Calculated properties

hybrid DFT (HSE06) predicts that the Si_i defect in β-Si3N4 (charge +3, spin 1/2, about Cs symmetry, nucleus: N with 4 Si at 1.81 to 1.90 Å, 4.07 Å from the atom with the most spin) has a ¹⁴N A-tensor eigenvalue of smallest magnitude of 0.83 MHz, a ¹⁴N A-tensor eigenvalue of intermediate magnitude of 0.88 MHz, a largest-magnitude principal value of the ¹⁴N hyperfine tensor of 1.56 MHz and a core-polarization correction to the ¹⁴N Fermi-contact hyperfine coupling of -0.16 MHz.